CaMg2Ru (space group Cmcm) by PBEsol+DMFT -> largest lasting moment of a d shell in the paramagnet 0.097 μB, largest instantaneous moment of a d shell 1.217 μB, mass enhancement of the quasiparticles 1.152
Ta2Co2Al (space group No. 127), -1.5% biaxial strain in the (001) plane by PBEsol+DMFT -> largest lasting moment of a d shell in the paramagnet 0.117 μB, largest instantaneous moment of a d shell 1.419 μB, mass enhancement of the quasiparticles 1.194
MgCdCo2Ni2In2 (space group No. 115), at 4 GPa by PBEsol+DMFT -> largest lasting moment of a d shell in the paramagnet 0.442 μB, largest instantaneous moment of a d shell 1.401 μB, mass enhancement of the quasiparticles 1.728
BaSrTiRuO6 (space group No. 216), +3% uniaxial strain along [111] by PBEsol+DMFT -> largest lasting moment of a d shell in the paramagnet 1.569 μB, largest instantaneous moment of a d shell 2.000 μB
Pd4CuGa (space group No. 12) by PBEsol+DMFT -> largest lasting moment of a d shell in the paramagnet 0.006 μB, largest instantaneous moment of a d shell 0.659 μB, mass enhancement of the quasiparticles 1.029
CrW2CN2 (space group No. 139) by PBEsol+DMFT -> largest lasting moment of a d shell in the paramagnet 0.632 μB, largest instantaneous moment of a d shell 2.041 μB, mass enhancement of the quasiparticles 1.345
ZnMn2TiO6 (space group No. 146), +1.5% biaxial strain in the (0001) plane by PBEsol+DMFT -> largest lasting moment of a d shell in the paramagnet 4.791 μB, largest instantaneous moment of a d shell 4.812 μB
Hf2ZrPd4Ge2Si2 (space group No. 71) by PBEsol+DMFT -> largest lasting moment of a d shell in the paramagnet 0.025 μB, largest instantaneous moment of a d shell 0.781 μB, mass enhancement of the quasiparticles 1.012
V2GaSi (space group No. 194) by PBEsol+DMFT -> largest lasting moment of a d shell in the paramagnet 0.332 μB, largest instantaneous moment of a d shell 1.911 μB, mass enhancement of the quasiparticles 1.375
Mg2CrTaN4 (space group No. 10) by PBEsol+DMFT -> largest lasting moment of a d shell in the paramagnet 2.840 μB, largest instantaneous moment of a d shell 3.066 μB
Zr2PdMn3Al2 (space group No. 156), +1.6% biaxial strain in the (10-10) plane by PBEsol+DMFT -> largest lasting moment of a d shell in the paramagnet 2.914 μB, largest instantaneous moment of a d shell 3.217 μB
WMo2TaO8 (space group No. 10), +2.25% shear strain between [100] and [001] by PBEsol+DMFT -> largest lasting moment of a d shell in the paramagnet 0.544 μB, largest instantaneous moment of a d shell 1.756 μB, mass enhancement of the quasiparticles 1.472